Computed values

Formula  Space group  Method  Density of states N(E) averaged over approximately EF ± 0.4 eV [states/eV per atom]
Au  Fm-3m  r²SCAN+rVV10  0.273
W  -  MN15-L  0.441